Task: estimate the DFT (r2SCAN) result for Fe_Pd in LaCoPdP2 [Cmme] (sublattice concentration 1/6).
Answer: lattice parameter a 5.859 Å, unit cell dimension b 5.874 Å, cell parameter along the c axis 9.398 Å, mean distance between the dopant and its 4 nearest neighbours 2.418 Å and volumetric strain based on volume per atom -0.555 %

Task: estimate the DFT (r2SCAN) result for Sc2PdGa3 [P6_3/mmc].
Answer: lattice parameter a 5.292 Å and cell parameter along the c axis 8.396 Å